Crystal	Space group	Case	Functional	Remark	Result
a-Al2O3 with 7.2 F atoms/nm²	-	etch step *AlF2 + HCl(g) → *AlF2-Cl + H (on 1 O) (HCl splitting its H-Cl bond), Al site with initial bonds d(Al–F) = 1.65 and 1.72 Å, d(Al–O) = 1.79 and 1.82 Å, A_cell = 1.11 nm²	transition-state theory on HSE06-D3(BJ)//r2SCAN+rVV10	not checked against measurements; one patch of a glass that a learned potential made; one site of one small amorphous model; the surface is metastable, as it has a lower form	log10 of the forward rate per vacant site (s⁻¹) from the gas at a reactant partial pressure of 1 Torr and 250 °C 0.1; log10 of the forward rate per vacant site (s⁻¹) from the gas at a reactant partial pressure of 1 Torr and 600 °C 1.1; log₁₀[k(25 °C)/s⁻¹] for reaction from the adsorbed complex -2.3; log₁₀[k(250 °C)/s⁻¹] for reaction from the adsorbed complex 4.0; log₁₀[k(600 °C)/s⁻¹] for reaction from the adsorbed complex 7.4
Si3N4 (amorphous, 4.3 F and 4.3 NH per nm² of surface)	-	reaction Hf(NMe2)4 → Hf(NMe2)3* + NMe2* (opening one of the surface's Si-N bonds; Hf(NMe2)4 = tetrakis(dimethylamido)hafnium), 1.16 nm² surface unit cell	optB88-vdW//r2SCAN+rVV10	r2SCAN+rVV10 missed its lab check on barriers; crowded by its periodic images; its edge-sharing tetrahedra may be unusually reactive; one patch of a glass that a learned potential made; the saddle may be that of another motion; the slab has a lower form	energy barrier with respect to the adsorbed state 0.34 eV; TS energy relative to separated reactants -1.15 eV
4H-SiC	P63mc	N on C's site next to interstitial O, 4H polytype, charge +1, Cs symmetry, atom: the defect's O, with 1 C and 1 Si as neighbours	DFT-r2SCAN	-	on-site force constant along the stiffest axis (all other atoms fixed) 68.4 eV/Å²; on-site force constant along the intermediate principal axis (all other atoms fixed) 15.9 eV/Å²; smallest eigenvalue of the on-site force-constant matrix with all other atoms held fixed 3.45 eV/Å²
Si(110), with one H on each top Si atom	-	reaction Si-H* + SiMe3(NMe2) → Si-SiMe3* + HNMe2 (SiMe3(NMe2) = (dimethylamino)trimethylsilane), 1.25 nm² cell	ωB97M-V//r2SCAN+rVV10	not checked against measurements	reaction energy to the adsorbed products, relative to the separated reactants 0.01 eV; reaction energy to the fully separated products, referenced to the separated reactants 0.37 eV; byproduct desorption energy, E_des 0.36 eV
(0001) face of alpha-quartz SiO2 bearing 9.7 geminal silanols per square nanometer	-	etch step (*O)SiCl3 + HF(g) → *OH + SiCl3F(g) (HF breaking the last Si-O back bond; once the site has reacted with 1 HCl), 1.44 nm² supercell	r2SCAN+rVV10	not checked against measurements	binding energy of the reactant to the surface (negative if bound) -0.48 eV; E_rxn (non-interacting products minus non-interacting reactants) -0.44 eV; ΔE (separated reactants → adsorbed products) -0.94 eV; energy required to desorb the volatile reaction product 0.50 eV
hcp Ru(0001) / C40 VSi2(0001) junction	-	stack given from the bottom up, 3/1 in-plane cell matching, maximum strain 1.7%, parallel close-packed rows	PBEsol + Landauer transport	the same calculation in r2SCAN missed its lab check on sharp joins of pure metals; an idealized interface	specific resistance 2.59 fΩ m²; 1 − T̄ for electrons incident from the lower Ru (T̄ = mean transmission probability) 85.9 %; averaged electron reflection probability from the overlying VSi2 side 39.7 %; Landauer conductance per unit area 0.2424 ×10¹⁵ S/m²
the gas-phase dissociative ionization e⁻ + AlBr3(NCMe) → AlBr2(NCMe) + Br⁺ + 2 e⁻	-	NCMe: acetonitrile	r2SCAN-D4//ωB97X-D3(BJ)	not checked against measurements	thermochemical threshold at 0 K 16.24 eV
pre-reactive complex for the protonolysis reaction AlH(CH3)2 + CH3OH → Al(CH3O)(CH3)2 + H2 in the gas phase	-	multiplicity = 1	ωB97X-D3(BJ)	-	scissile Al–H bond distance 1.61 Å; aluminum-hydrogen bond order from Mayer analysis for the bond that the reaction breaks 0.94; scissile H–O bond distance 0.97 Å; hydrogen-oxygen bond order from Mayer analysis for the bond that the reaction breaks 0.94; Al–O distance (bond formed in the reaction) 2.01 Å; MBO of the Al–O bond that forms in the reaction 0.41